r2SCAN-D4/SMD//B3LYP-D4 with no outer waters and a literature proton hydration energy run on the aqueous equilibrium [Pb(OH)(H2O)4]⁺ ⇌ [Pb(OH)2(H2O)2] + H2O + H⁺ (remark: the same calculation in ωB97M-V/SMD missed its lab check; the method's mean absolute error on like measurements is 4.0 log units) finished: pKa value at 25 °C = 8.6
r2SCAN+rVV10 run on bare ruthenium (0001) substrate, band of the in-plane vibration of H bonded to three Ru (the higher in wavenumber of 2 such; one mode per cell) at the reacting site before the step OMe* + H* → MeOH (earlier: MeOH dissociates at a bond to H), A_cell = 1.0 nm² (remark: not checked against measurements) finished: IR intensity per cell with the field normal to the surface = 0.1 km/mol
ωB97M-V//r2SCAN+rVV10 run on SiOCH model surface of methylated a-SiO₂ (2.8 Si-CH₃/nm², 1.4 OH/nm²), reaction O-H* + SiPh(OMe)3 → O-SiPh(OMe)2* + MeOH (SiPh(OMe)3 = trimethoxy(phenyl)silane), slab cell with a surface area of 1.45 nm² (remark: r2SCAN+rVV10 missed its lab check on barriers; one patch of a glass that a learned potential made; the slab may have a lower form) finished: activation barrier from the adsorbed state = 1.38 eV, transition-state energy relative to the separated reactants = 0.15 eV
RPBE//r2SCAN+rVV10 run on otherwise clean Si(001)-2×1, with one Ge atom just under the site, reaction Cl* + H* → HCl(g) (recombinative desorption) at the two atoms of one dimer (Si-Cl and Si-H), 2.36 nm² cell (remark: r2SCAN+rVV10 missed its lab check on barriers; a lower path may exist; no saddle was found) finished: Ea = 2.32 eV, overall activation energy, largest rise from any state to a later one, with desorption included = 2.41 eV
HSE06 on r2SCAN+rVV10 geometries run on wurtzite AlN containing 33.3 at.% scandium relative to total cations, (0001) film, +1% biaxial strain, one Al₃₂Sc₁₆N₄₈ SQS, lowest-barrier unconstrained switching path found, 48 f.u. (remark: not checked against measurements) finished: ΔEsw (switching barrier) = 52.5 meV per formula unit
PBE0-D3(BJ)//ωB97X-D3(BJ) run on gas-phase EI fragmentation YCl₃(CO) + e⁻ → [YCl₂(CO)]⁺ + Cl + 2e⁻ (remark: not checked against measurements) finished: thermodynamic energy threshold E_thr at 0 K = 11.53 eV
r2SCAN on r2SCAN+rVV10 geometries run on amorphous SiN:H containing 20 at.% hydrogen (modeled as Si₄₄N₆₂H₂₆), reaction Si-N + HF → Si-F + H-N of one molecule with one Si-N bond, at one 1.79 Å bond picked for a low transition state, with the attacked Si bonded to 1 H and 3 N, and the leaving N to 1 H and 2 Si at angles of 109° and 136° to the bond (remark: the same calculation in r2SCAN+rVV10 missed its lab check on reaction energies; the glass is a bond-switching model; the molecule falls apart with no barrier) finished: ΔEr with respect to the isolated gas molecule and the empty glass host (exothermic if < 0) = -1.66 eV
optB86b-vdW on r2SCAN geometries run on WC (No. 187), substitutional Ni impurity at the C site (Ni(C)) (remark: not checked against measurements) finished: solution energy of Ni relative to bulk Ni and diamond = 5.41 eV
ωB97M-V/SMD//B3LYP-D4 run on HF-induced splitting of In(OH)₂(H₂O)-PH₂ (InP model cluster) at its In–P bond under aqueous conditions, 3 additional explicit water molecules, 1 M etchant, pathway in which the metal first binds the incoming group (remark: this method missed its lab check; the metal has fewer neighbors than in many solids, so may react far more easily than its film; the metal may hold too few waters; ωB97M-V's barriers on metals are below measured ones) finished: free energy of activation ΔG_act (25 °C, max. rise from reactants or any prior minimum, even off-path) = 82.2 kJ/mol, log10 of the Eyring rate constant per bond (s⁻¹) at 25 °C and 1 M etchant = -1.6
transition-state theory on PBEsol with r2SCAN+rVV10's prefactor run on single Cu atom adsorbed on Al(111) (remark: the same calculation in r2SCAN+rVV10 missed its lab check on barriers; only a scale, as the barrier is under 3 kT) finished: surface-diffusion hop rate per path, lowest-barrier direction, 25 °C = 1.3e+12 s⁻¹, surface-diffusion hop rate per path, lowest-barrier direction, 100 °C = 1.5e+12 s⁻¹, surface-diffusion hop rate per path, lowest-barrier direction, 250 °C = 1.7e+12 s⁻¹, surface-diffusion hop rate per path, lowest-barrier direction, 400 °C = 1.9e+12 s⁻¹
r2SCAN+rVV10 run on bare Mo(110) slab, C atom (bonded to O and Mo; one of 3 alike) of intact adsorbed Mo(CO)6, adsorbate coverage of 0.89 per nm² (remark: partly dissociated, with a bond stretched by over 18%) finished: C–O bond length = 1.14 Å, C–Mo bond length = 2.00 Å, vertical offset Δz from the highest non-H atom of the pre-adsorption surface = 3.6 Å
CCSD(T)//PBE0-D3(BJ) run on gas-phase reaction Si2Cl6 + NH3 → Si(SiCl3)Cl2(NH2) + HCl (remark: not checked against measurements; the barrier from the reactants' complex may be much higher) finished: enthalpy of activation at 298 K (one step, relative to separated reactants) = 46.5 kJ/mol
r2SCAN on r2SCAN+rVV10 geometries run on 6-cation-layer unsupported (001) slab of anatase TiO₂ (space group I41/amd), 2×2 slab, coverage of 3 H₂O per 57 Å² on each face (remark: not checked against measurements; sensitive to the arrangement of H) finished: size of the vacuum-level shift from one face to the other = 0.00 eV
DFT-r2SCAN run on amorphous InGaZnO4, Ga atom (bonded to 4 O; 3.90 Å from the defect) at an O vacancy holding one H (charge +1; as H on metal; the missing O was bonded to 2 Ga and 1 Zn; nearest metals Ga at 1.8 Å, Zn at 1.8 Å, Ga at 2.9 Å, Zn at 3.8 Å and Ga at 3.9 Å) (remark: such values missed their lab check; a learned potential made the glass) finished: ⁷¹Ga NMR quadrupolar coupling parameter C_Q = -8.7 MHz, EFG asymmetry parameter η = 0.69
optB88-vdW//rev-vdW-DF2 run on Ni₂Al₃(112̄1) (No. 164), outer planes as cut: Al/Al/Ni/Al at depths of 0.0/0.6/0.9/1.2 Å, axes: 4.0 × 4.0 × 4.9 Å (remark: not checked against measurements) finished: surface energy (at mid-range chemical potentials) = 1.77 J/m^2
DD-PBE0 + transition-state theory with r2SCAN prefactors run on H interstitial in amorphous In-Ga-Zn-O (In:Ga:Zn = 1:1:4), simulation cell of 156 atoms, sample ID 4 (remark: a learned potential made the glass; the activation energy is too high, to judge by measurements) finished: base-10 logarithm of the defect diffusivity in cm²/s at 100 °C, Fermi energy at the conduction band edge, with trapping at charge -1 = -26.4, base-10 logarithm of the defect diffusivity in cm²/s at 200 °C, Fermi energy at the conduction band edge, with trapping at charge -1 = -21.0, base-10 logarithm of the defect diffusivity in cm²/s at 300 °C, Fermi energy at the conduction band edge, with trapping at charge -1 = -17.4, base-10 logarithm of the defect diffusivity in cm²/s at 400 °C, Fermi energy at the conduction band edge, with trapping at charge -1 = -14.9
r2SCAN on HSE06 geometries run on diamond cubic Si (Fd-3m), interstitial Fe, charge +1, spin 3/2, about C3v symmetry, nucleus: Si with 4 Si at 2.35 to 2.36 Å, 4.53 Å from the atom with the most spin, mean of 3 alike (remark: the isotropic part lacks core polarization) finished: A_iso(²⁹Si) = -2.46 MHz, silicon-29 dipolar hyperfine coupling constant (A∥ − A_iso)/2 = -0.36 MHz
r2SCAN+rVV10 run on Te-site Ni in free-standing 2H-MoTe₂ single layer (remark: such values missed their lab check) finished: transition level ε(-1/-2) measured from the VBM = 1.64 eV, transition level ε(-1/-2) measured down from the CBM = -0.46 eV, (-1/-2) transition level referenced to vacuum = -3.44 eV
transition-state theory on r2SCAN+rVV10 run on Cu(111) (clean surface), reaction SiMe3(OMe) → C4H11OSi* + H* (by C-H scission; SiMe3(OMe) = methoxytrimethylsilane), 0.88 nm² slab cell, gas phase at 10 Pa (remark: this method missed its lab check on sticking probabilities; assumes that the H is carried off) finished: log10 of the site-normalized net reaction rate in s⁻¹ at 150 °C, with competing channels neglected = -6.0, log10 of the site-normalized net reaction rate in s⁻¹ at 250 °C, with competing channels neglected = -5.0, log10 of the site-normalized net reaction rate in s⁻¹ at 350 °C, with competing channels neglected = -4.3, log10 of the site-normalized net reaction rate in s⁻¹ at 450 °C, with competing channels neglected = -3.8
transition-state theory on HSE06-D3(BJ)//r2SCAN+rVV10 run on β-Si₃N₄(0001) slab with 6.0 NH₂ and 6.0 NH surface sites per nm², reaction N-H* + SiMe3(NHSiMe3) → N-SiMe2(NHSiMe3)* + CH4 (first ligand exchange), lateral cell size 1.50 nm² (remark: r2SCAN+rVV10 missed its lab check on barriers) finished: log10 of the rate constant (s⁻¹) for reaction from the adsorbed state at 100 °C = -18.7, log10 of the rate constant (s⁻¹) for reaction from the adsorbed state at 200 °C = -12.4, log10 of the rate constant (s⁻¹) for reaction from the adsorbed state at 300 °C = -8.2, log10 of the rate constant (s⁻¹) for reaction from the adsorbed state at 400 °C = -5.3
DFT (LDA) run on polar Pca2₁ phase of HfO₂ with 6.25 cat.% Mn and compensating vacancies on 3.12% of O sites, fully relaxed, single Hf₃₀Mn₂O₆₂ SQS (remark: not checked against measurements) finished: mean optical dielectric constant = 5.21
r2SCAN-D4/SMD//B3LYP-D4 run on H₃PO₄-induced splitting of Si(OSiH₃)(OH)₂-OSiH₃ (SiO₂ model cluster) at its Si–O bond under aqueous conditions, associative pathway, 3 additional explicit waters, etchant concentration 1 mol/L (remark: this method missed its lab check; in ωB97M-V/SMD it lies below a neighboring minimum, so is no barrier from that side) finished: ΔG‡(TS1) vs. separated reactants (Si–O formation + H transfer, 25 °C) = 49.3 kJ/mol, Gibbs free energy change from the isolated reactants to transition state 3 (silicon–oxygen bond scission) at 25 °C = 54.7 kJ/mol
r2SCAN-D4//ωB97X-D3(BJ) run on HfF₂Cl₂ → HfF₂Cl + Cl (gas phase) (remark: not checked against measurements) finished: BDE at 0 K = 5.29 eV
r2SCAN-D4//rev-vdW-DF2 run on solid Sn(C6H11S)4 (C6H11S has SMILES [S-]C1CCCCC1), molecular crystal, sp. gr. P42/n, Z(primitive) = 2 (remark: the same calculation in rev-vdW-DF2 missed its lab check on differences between like compounds) finished: electronic energy change on sublimation (no vibrational terms) = 157.6 kJ/mol, sublimation enthalpy ΔH_sub at 298 K = 156.0 kJ/mol, change in D4 dispersion energy on sublimation (static, gas minus crystal) = 112.6 kJ/mol